First-principles data

Crystal	Space group	Theory	Remark	Hole eff. mass (directional harmonic avg.) [m_e]
cubic Mg2SiO4	Fd-3m	GGA-PBEsol	doubtful	2.774
tetragonal PbMnTi2O6	P4/mmm	GGA-PBEsol	doubtful	1.667